First-principles data

TiRhCo4 in F-43m, neutral Rh-on-Ti antisite, 24-atom cell, from the pure elements
functional: GGA-PBEsol
remark: doubtful
ΔEf: 1.81 eV

Ta2SnO6(010) surface in C2/m, no. 12, 7.7 Å thick film
functional: GGA-PBEsol
IP: 5.65 eV

Zr2SnPtSe8 in P3m1, neutral Pt-on-Zr antisite (site 1 of 2), 36-atom cell, from the pure elements
functional: HSE06+D3(BJ)
remark: doubtful: it includes the strain energy of another functional's geometry
ΔEf: 4.32 eV

IrRhZnSi(110) surface in F-43m, no. 216, 10.4 Å thick film
functional: HSE
computed band gap: 0.00 eV

BiTaO4 in Pnc2, no. 30, Bi_Ta^0, 24-atom supercell, elemental reference states
functional: GGA-PBEsol
ΔEf: 7.23 eV

LaRh4Ge2 in P4_2/mnm, no. 136
functional: PET-OMAD-S (machine-learned potential)
ΔHf: -0.71 eV atom⁻¹

V3B2(100) surface in P4/mbm, no. 127, 5.7 Å thick film
functional: r²SCAN
density of electronic states g(E) within roughly 0.2 eV on either side of the Fermi level: 0.822 states/eV per atom

Mn3Ni in I4/mmm, no. 139
functional: AM05
remark: doubtful: the cell isn't fully relaxed
atomic volume: 10.3 A^3/atom

Sn2Sb2Te5 in P-3m1, no. 164
functional: LDA
computed largest spacing between adjacent energy levels near the Fermi level: 0.279 eV
computed energy gap between occupied and unoccupied states: 0.279 eV

BaCuMnSe3 in Cmcm, no. 63, Mn_Cu^0, supercell size: 36 atoms
functional: BLYP
density of electronic states g(E) within roughly 0.4 eV on either side of the Fermi level: 0.366 states/eV per atom
spin polarization ratio near the Fermi energy: 88.36 %
total spin magnetic moment of the cell: 30 Bohr magnetons
largest local magnetic moment (spin contribution): 3.924 Bohr magnetons

YNiGe in Pnma, neutral Ge vacancy, 24-atom cell
functional: HSE
density of electronic states g(E) within roughly 0.4 eV on either side of the Fermi level: 0.396 states/eV per atom

BaCrS3 in P63/mmc, V substituting for Cr, 1 in 6
functional: LDA
density of electronic states g(E) within roughly 0.4 eV on either side of the Fermi level: 0.546 states/eV per atom
spin polarization ratio near the Fermi energy: 50.67 %
total spin magnetic moment of the cell: 9.357 Bohr magnetons
largest local magnetic moment (spin contribution): 1.926 Bohr magnetons